Simulation summary

ZnCdSe2 in P3m1, trigonal
functional: PBE
effective mass of electrons: 0.07 m₀

α-Al2O3 in R-3c, -1.2% biaxial strain in the (0001) plane
functional: GLLB-SC
effective mass of electrons: 0.42 m₀

WMo3O12, sheet
functional: GLLB-SC
effective mass of electrons: 0.49 m₀

TiS3 (titanium trisulphide) in P21/m, monoclinic, +1.5% biaxial strain in the (001) plane
functional: LDA
remark: doubtful: the gap is so narrow that the bands may be inverted
effective mass of electrons: 0.87 m₀

AlGaO3 in R3c, rhombohedral, +0.5% uniaxial strain along [0001]
functional: LDA
effective mass of electrons: 0.35 m₀

Ba2AlTaO6 (barium aluminum tantalate) in P4/mmm, tetragonal, +2% biaxial strain in the (100) plane
functional: PBEsol
remark: doubtful
effective mass of electrons: 0.42 m₀

Hf2Zr4Ni3Pt3Ge6 in P-4m2, tetragonal, +1.5% shear strain between [100] and [001]
functional: PBEsol
effective mass of electrons: 0.60 m₀

alpha-magnesium dihydride in P42/mnm, tetragonal, at 16 GPa
functional: r²SCAN
effective mass of electrons: 0.64 m₀

Sc2YGaSiO8 in Cm, monoclinic
functional: r²SCAN
effective mass of electrons: 0.71 m₀

Rb2HgF4 in I4/mmm, tetragonal
functional: PBEsol
effective mass of electrons: 0.62 m₀

SnSi7C8 in P3m1, +6.75% shear strain between [11-20] and [0001]
functional: LDA
effective mass of electrons: 0.44 m₀

monoclinic aluminium niobate in C2/m, monoclinic, +1% uniaxial strain along [100], other dimensions held
functional: RPBE
remark: doubtful
effective mass of electrons: 1.46 m₀